DFT results

We ran DFT-r2SCAN on CaY3Mg8 (space group P3m1) and found that its absorption cross section per unit volume of a small sphere in water from 400 to 700 nm is 26 μm²/μm³ and its absorption cross section per unit volume of a small sphere in water from 700 to 1350 nm is 4.3 μm²/μm³.
When Pd3Pt2In4 (space group C2/m) is calculated with DFT-r2SCAN, the absorption cross section per unit volume of a small sphere in water from 400 to 700 nm is 24 μm²/μm³ and the absorption cross section per unit volume of a small sphere in water from 700 to 1350 nm is 4.6 μm²/μm³.
When ErPdSi (space group Pmmn) is calculated with DFT-r2SCAN, the absorption cross section per unit volume of a small sphere in water from 400 to 700 nm is 15 μm²/μm³ and the absorption cross section per unit volume of a small sphere in water from 700 to 1350 nm is 6.8 μm²/μm³.
We ran DFT-r2SCAN on LaCu2SnSb (space group P4/nmm) and found that its absorption cross section per unit volume of a small sphere in water from 400 to 700 nm is 14 μm²/μm³ and its absorption cross section per unit volume of a small sphere in water from 700 to 1350 nm is 5.3 μm²/μm³.